Computed values

| formula | symmetry | system | functional | remark | result | observed |
|---|---|---|---|---|---|---|
| O on S's site in free-standing monolayer 1T-ZrS2 | - | - | r2SCAN+rVV10 + SOC | such values missed their lab check | transition level above valence band (+2/0) -0.56 eV; transition level below conduction band (+2/0) 2.06 eV; transition level relative to the vacuum level (+2/0) -7.32 eV | - |
| V_S in free-standing monolayer 2H-WS2 | - | - | dielectric-dependent range-separated hybrid r2SCAN | such values missed their lab check | transition level above valence band (0/-1) 2.29 eV; transition level below conduction band (0/-1) 0.64 eV; transition level relative to the vacuum level (0/-1) -4.14 eV | - |
| diamond (C) | - | substitutional Cl | HSE | a charge may not be stable; the host's gap may be too narrow | transition level above valence band (-1/-2) 5.27 eV; transition level below conduction band (-1/-2) 0.03 eV | - |
| O2 at the Se site of a free-standing CdI2-type (1T) ZrSe2 monolayer | - | - | r2SCAN+rVV10 | a shallow level, mostly set by the cell's size; depends on the cell's size; one charge is never the lowest in HSE06 (negative U); such values missed their lab check | transition level above valence band (-1/-2) 0.41 eV; transition level below conduction band (-1/-2) 0.43 eV; transition level relative to the vacuum level (-1/-2) -5.58 eV | - |
| Dy2O3 | Ia-3 | interstitial Cu | G0W0 from r2SCAN + r2SCAN relaxation energies | a lower state may be missing; less sure for a partly filled d or f shell; the carriers may be the host's own; the host's gap may be too narrow; not converged with the cell's size; not checked against measurements | transition level above valence band (+2/+1) 1.37 eV | - |
| wurtzite CdSe | P63mc | Ga replacing Cd | r2SCAN+rVV10 with HSE06 band edges + a hydrogenic model with r2SCAN's band mass | spin-orbit coupling matters here, and is left out; this method missed its lab check | transition level above valence band (+1/0) 1.57 eV; transition level below conduction band (+1/0) 0.02 eV | - |
| monoclinic HfO2 | P21/c | Mn replacing Hf, N↑ − N↓ equivalent to 3 μB at q = 0 and 4 μB at q = -1 | DD-r2SCAN | - | transition level above valence band (0/-1) 2.22 eV; transition level below conduction band (0/-1) 4.36 eV | - |
| zinc blende SiC | - | Al replacing Si, energetically preferred configuration in each charge state | DD-r2SCAN | not checked against measurements | transition level above valence band (0/-1) 0.34 eV; pressure coefficient of the transition level's height above the valence band (0/-1) 1 meV/GPa; pressure coefficient of the transition level's depth below the conduction band (0/-1) -3 meV/GPa | SiC (3C, F-43m): defect level above the valence band 260 meV, or 0.26 eV (for Al, shallow acceptor) |
| zinc-blende GaP | F-43m | Cr on Ga's site | r2SCAN with HSE06 band edges | less sure for a partly filled d or f shell; this method missed its lab check | transition level above valence band (+1/0) 0.48 eV; transition level below conduction band (+1/0) 1.78 eV; transition level above valence band (0/-1) 1.21 eV; transition level below conduction band (0/-1) 1.05 eV | GaP (F-43m): defect level above the valence band 0.5 eV (for Cr, donor (0/+), substitutional on cation site), defect level above the valence band 1.13 eV (for Cr, acceptor, neutral to singly ionized, substitutional metal site), defect level below the conduction band 0.5 eV (for Cr, acceptor, one of two levels) |
| S on Se's site in free-standing monolayer 1T-SnSe2 | - | - | r2SCAN+rVV10 | such values missed their lab check | transition level above valence band (+2/0) -0.44 eV; transition level below conduction band (+2/0) 1.55 eV; transition level relative to the vacuum level (+2/0) -6.78 eV | - |
| wurtzite ZnO | P63mc | defect pair of Li replacing Zn and Cu replacing Zn, energetically preferred configuration in each charge state | HSE | not checked against measurements | transition level above valence band (0/-1) 0.70 eV; pressure coefficient of the transition level's height above the valence band (0/-1) -1 meV/GPa; pressure coefficient of the transition level's depth below the conduction band (0/-1) 17 meV/GPa | - |
| cubic Y2O3 | Ia-3 | Ta replacing Y, Wyckoff position 24d, coordinated by 6 O at an average distance of 2.28 Å | DD-RSH-CAM | spin-orbit coupling matters here, and is left out; less sure for a partly filled d or f shell; the carriers may be the host's own; a charge may not be stable; the host's gap may be too wide | transition level above valence band (0/-1) 6.26 eV; transition level below conduction band (0/-1) 0.82 eV | - |
| isolated silicon adatom on an unsupported 2H-WSe2 monolayer | - | - | r2SCAN+rVV10 + SOC | such values missed their lab check | transition level above valence band (0/-1) 1.76 eV; transition level below conduction band (0/-1) -0.35 eV; transition level relative to the vacuum level (0/-1) -3.33 eV | - |
| monoclinic As2Se3 | P21/c | Sn on As's site, on the 4e site with 3 Se neighbours at a mean 2.42 Å | G0W0 from r2SCAN + r2SCAN+rVV10 relaxation energies | a charge may not be stable; not converged with the cell's size; not checked against measurements | transition level above valence band (+1/0) 0.68 eV; transition level above valence band (0/-1) 0.82 eV | - |
| Ti on Mo's site beside O on S's site in free-standing monolayer 2H-MoS2 | - | - | r2SCAN+rVV10 | such values missed their lab check | transition level above valence band (+1/0) -0.24 eV; transition level below conduction band (+1/0) 2.01 eV; transition level relative to the vacuum level (+1/0) -6.40 eV; transition level above valence band (0/-1) 0.79 eV; transition level below conduction band (0/-1) 0.98 eV; transition level relative to the vacuum level (0/-1) -5.37 eV | - |
| an extra Cu atom in amorphous InGaZnO4 | - | mean over cells' lowest sites | PBEsol on r2SCAN geometries | not checked against measurements; a learned potential made the glass | transition level above valence band (+2/+1) 0.62 eV | - |
| β-Si3N4 | - | antisite N on the Si sublattice, N↑ − N↓ equivalent to 0 μB at q = +1 and 1 μB at q = 0 | HSE | - | transition level above valence band (+1/0) 1.15 eV; transition level below conduction band (+1/0) 4.61 eV | - |
| ordered Sc0.125Al0.875N | Cm | interstitial C, alloy with ordered site occupancies | DD-RSH-CAM | a lower state may be missing; this method missed its lab check | transition level above valence band (+1/0) 3.35 eV; transition level below conduction band (+1/0) 2.66 eV; transition level above valence band (0/-1) 4.13 eV; transition level below conduction band (0/-1) 1.88 eV; transition level above valence band (-1/-2) 4.65 eV; transition level below conduction band (-1/-2) 1.36 eV | - |
| α-quartz SiO2 | P3221 | Hf on Si's site next to interstitial H, net spin 1 μB at charge 0 and 0 μB at charge -1, in a metastable form at charge 0 | r²SCAN | one charge is never the lowest (negative U); this method missed its lab check | transition level above valence band (0/-1) 3.15 eV; transition level below conduction band (0/-1) 3.46 eV | - |
| LiNbO3-type LiTaO3 | - | interstitial C | G0W0 from r2SCAN + r2SCAN relaxation energies | a lower state may be missing; the host's gap is unsure; not converged with the cell's size; not checked against measurements | transition level above valence band (0/-1) 4.40 eV; transition level above valence band (-1/-2) 4.56 eV | - |
| alpha-Al2O3 | R-3c | Si on Al's site next to interstitial O, in its lowest form at each charge | HSE | not checked against measurements | transition level above valence band (+1/-1) 3.90 eV; pressure coefficient of the transition level's height above the valence band (+1/-1) -1 meV/GPa; pressure coefficient of the transition level's depth below the conduction band (+1/-1) 52 meV/GPa | - |
| Fe_Hf in free-standing monolayer 1T-HfS2 | - | - | r2SCAN+rVV10 | such values missed their lab check | transition level above valence band (-1/-2) 1.76 eV; transition level below conduction band (-1/-2) -0.14 eV; transition level relative to the vacuum level (-1/-2) -4.94 eV | - |
| interstitial Si inside the layer in free-standing monolayer MoSi2N4 | - | - | r2SCAN+rVV10 + SOC | such values missed their lab check | transition level above valence band (+2/+1) -0.59 eV; transition level below conduction band (+2/+1) 2.50 eV; transition level relative to the vacuum level (+2/+1) -6.07 eV | - |
| InGaZnO4 | P2/m | Rh replacing Ga, cation-ordered phase, lowest-total-energy configuration at each defect charge | HSE | not checked against measurements | transition level above valence band (+2/+1) 0.62 eV; pressure coefficient of the transition level's height above the valence band (+2/+1) -20 meV/GPa; pressure coefficient of the transition level's depth below the conduction band (+2/+1) 43 meV/GPa | - |
| interstitial B inside the layer in free-standing monolayer 2H-MoSe2 | - | - | rev-vdW-DF2 | such values missed their lab check | transition level above valence band (+1/0) 0.51 eV; transition level below conduction band (+1/0) 0.98 eV; transition level relative to the vacuum level (+1/0) -5.02 eV; transition level above valence band (0/-1) 1.05 eV; transition level below conduction band (0/-1) 0.44 eV; transition level relative to the vacuum level (0/-1) -4.48 eV | - |
| wurtzite AlN | - | defect pair of O replacing N and C replacing N, energetically preferred configuration in each charge state | r²SCAN | the pair may not be bound; one charge would lose its carrier to a band; not checked against measurements | transition level above valence band (+2/+1) -0.22 eV; pressure coefficient of the transition level's height above the valence band (+2/+1) -8 meV/GPa; pressure coefficient of the transition level's depth below the conduction band (+2/+1) 50 meV/GPa | - |
| ordered Hf0.5Zr0.5O2 | Pc | interstitial N, atomically ordered alloy, global-minimum geometry for each charge state q | HSE | the same atoms are lower as another defect; not checked against measurements | transition level above valence band (-1/-3) 3.51 eV; pressure coefficient of the transition level's height above the valence band (-1/-3) 23 meV/GPa; pressure coefficient of the transition level's depth below the conduction band (-1/-3) -12 meV/GPa | - |
| fluorite CaF2 | - | interstitial Mg | HSE | a lower state may be missing; the guest may have taken a host atom's site; the carriers may be the host's own; the host's gap may be too narrow; this method missed its lab check | transition level above valence band (+2/0) 8.12 eV; transition level below conduction band (+2/0) 1.32 eV | - |
| interstitial Y in amorphous Si3N4 | - | ensemble mean over amorphous models, lowest-energy site in each | r²SCAN | not checked against measurements; a learned potential made the glass; the guest binds to a flaw of the glass in some cells; an electronic state is unsure; charge or spin leaves the guest in some cells | transition level above valence band (+1/0) 2.27 eV | - |
| beta-Ga2O3 | - | vanadium replacing Ga, 4i site, CN = 6 (O), mean d = 2.00 Å | HSE | less sure for a partly filled d or f shell; the host's gap may be too narrow; this method missed its lab check | transition level above valence band (+2/+1) 1.01 eV; transition level below conduction band (+2/+1) 3.21 eV; transition level above valence band (+1/0) 2.37 eV; transition level below conduction band (+1/0) 1.85 eV | - |
| Si2ON2 | Cmc21 | As replacing Si | DD-RSH-CAM | the carriers may be the host's own; a charge may not be stable; the host's gap may be too wide; this method missed its lab check | transition level above valence band (-3/-4) 7.67 eV; transition level below conduction band (-3/-4) 0.44 eV | - |
| YAG (Y3Al5O12) | - | Na replacing Y | r2SCAN with HSE06 band edges + a polaron self-interaction correction | the host's gap may be too narrow | transition level above valence band (-1/-2) 2.09 eV; transition level below conduction band (-1/-2) 4.16 eV | - |